{"formula": "MeCp adsorbed on Ir(100)", "xc": "rev-vdW-DF2", "shortest adsorbate-to-substrate C–Ir bond distance [Å]": 2.15, "longest C-C bond length in the adsorbate [Å]": 1.51}